Simulation summary

NiCuTl2F6 in P4/mmm; hybrid DFT (HSE06); largest magnitude of the magnetisation integrated over one Ni-centred atomic sphere 1.75 Bohr magnetons; largest magnitude of the magnetisation integrated over one Cu-centred atomic sphere 0.84 Bohr magnetons
Sn6Pt5Mg4 in R3m; DFT (r2SCAN); E_form -0.7 eV atom⁻¹
Cd2SrCs2O4 in C2/m; DFT (r2SCAN); mean atomic volume 21 Å3/atom
Bi2Ba3O6 in P-1; r2SCAN shifted to the HSE06 gap; index of refraction at 589 nm almost perpendicular to the ab-plane 2.04; refractive index n at 47° from [100] (λ = 589 nm) 2.09; refractive index at 589 nm in a direction 28° from the b axis 2.11
Ag2Cs3F9 in P-3m1; DFT (r2SCAN); minimum Ag–F interatomic distance 2.03 Å; minimum Cs–F interatomic distance 3.06 Å
V3CrMn2 in P4/mmm; DFT (r2SCAN); principal component of the electric field gradient at the chromium site 2.06 ×10²¹ V/m²; Cr quadrupolar asymmetry parameter η_Q 0.00; size of the Cr NMR quadrupolar coupling C_Q 7.48 MHz; Cr NQR frequency ν_NQR (highest line) 3.74 MHz; principal component of the electric field gradient at the manganese site -1.01 ×10²¹ V/m²; Mn quadrupolar asymmetry parameter η_Q 0.00
Au7Pd5Ca in Imm2; DFT (r2SCAN); interband imaginary permittivity ε″ at 0.5 eV 105; interband imaginary permittivity ε″ at 0.75 eV 48; interband imaginary permittivity ε″ at 1 eV 27; interband imaginary permittivity ε″ at 1.25 eV 20; interband imaginary permittivity ε″ at 1.5 eV 17; interband imaginary permittivity ε″ at 2 eV 14
Rb2CaCeS4 in P2/m; r2SCAN+rVV10; electron effective mass m* 33.00 m_0
AlPd5P in P4/mmm; DFT (r2SCAN); wavelength of the dip in reflectivity 720 nm; dip reflectivity R_dip 61 %
iron monoboride in I4_1/amd; DFT (r2SCAN); first-neighbor distance r(B–B) 1.77 Å; minimum Fe–B interatomic distance 2.16 Å
RbLaUS4 in Imma; r2SCAN+rVV10 shifted to the HSE06 gap; computed optical absorption onset relative to E_g 0.24 eV; direct optical absorption onset E_onset at 10 μm⁻¹ 2.85 eV; direct contribution to the absorption coefficient at 589 nm 0.00 per μm; maximum theoretical PV efficiency for a 0.5-micrometer-thick absorber (direct absorption only) 7.8 %
sodium cadmium phosphate in Pnma; DFT (r2SCAN); effective mass of holes in the b direction 2.9 m_0; hole effective mass along the a axis 4.3 m_0; hole eff. mass (c direction) 7.2 m_0
Ru5Ti4Ge in P4/mmm; DFT (r2SCAN); E_form -0.7 eV atom⁻¹
CuLaP2 in Fmm2; DFT (r2SCAN); ρλ along the worst axis 311 ×10⁻¹⁶ Ω m²
RuNiVGe in I-4m2; DFT (r2SCAN); logarithmic volume derivative of the magnetic moment 1.26; bulk modulus of elasticity 231 GPa
Cs2Se4S in P-1; DFT (r2SCAN); r2SCAN gap without SOC 0.88 eV
Al3RhLa2 in P6_3/mmc; DFT (r2SCAN); principal component of the electric field gradient at the aluminum site -1.79 ×10²¹ V/m²; Al quadrupolar asymmetry parameter η_Q 0.49; size of the Al NMR quadrupolar coupling C_Q 6.33 MHz; Al NQR frequency ν_NQR (highest line) 1.82 MHz
IrCoMn6 in Amm2; DFT (r2SCAN); logarithmic volume derivative of the magnetic moment 0.70; bulk modulus of elasticity 119 GPa
La2NiScO6 in P21/c; r2SCAN+U; valence-band separation E_v1 − E_v2 within the VBM spin channel 0.00 eV
AgLaSrS3 in Pnma; r2SCAN+rVV10 shifted to the HSE06 gap; long-wavelength refractive index 2.39; ε_inf 5.72; n at 589 nm 2.55; long-wavelength birefringence 0.038; refractive-index anisotropy at 589 nm 0.052; direct optical absorption onset E_onset at 1 μm⁻¹ 2.61 eV
AlMg2Sr in Cmcm; DFT (r2SCAN); ρλ along the worst axis 32.6 ×10⁻¹⁶ Ω m²
Pd6CrV in P4/mmm; DFT (r2SCAN) (remark: metallic, and in good metals electrons carry most of the heat); Pugh's ductility index (B/G) 2.64; v_l 5.00 km s⁻¹; sound velocity v_T (shear mode) 2.51 km s⁻¹; average elastic wave velocity v_m 2.81 km s⁻¹; Debye temperature θ_D 342 K; minimal lattice thermal conductivity (k_min) 0.93 W m⁻¹ K⁻¹
Pd2CuAgF8 in P-1; DFT (r2SCAN); C11 67.6 GPa; C12 47.7 GPa; C13 52.9 GPa; C22 80.3 GPa; C23 63.2 GPa; C33 81.8 GPa
SnCs2Se3 in C2/m; r2SCAN+rVV10 shifted to the HSE06 gap; direct optical absorption onset E_onset at 1 μm⁻¹ 2.92 eV; computed optical absorption onset relative to E_g 0.12 eV; direct optical absorption onset E_onset at 10 μm⁻¹ 3.27 eV; direct contribution to the absorption coefficient at 589 nm 0.00 per μm; maximum theoretical PV efficiency for a 0.5-micrometer-thick absorber (direct absorption only) 5.4 %